Computed values

crystal, space group, system, method, result
Pd2CuIn, I4/mmm, -, hybrid DFT (HSE06), density of electronic states g(E) within roughly 0.2 eV on either side of the Fermi level 0.199 states/eV per atom; average band velocity magnitude at EF 12.66 10⁵ m/s
Co5Te6, R-3, "(10-11) surface, 5.4 Å film", DFT-PBEsol, density of electronic states g(E) within roughly 0.2 eV on either side of the Fermi level 0.932 states/eV per atom
AgBiSTe, P4/nmm, -, hybrid DFT (HSE06), density of electronic states g(E) within roughly 0.2 eV on either side of the Fermi level 0.076 states/eV per atom
Ti3Se4, C2/m, "(010)-oriented surface, thickness t = 6.9 Å", DFT-PBEsol, density of electronic states g(E) within roughly 0.2 eV on either side of the Fermi level 0.804 states/eV per atom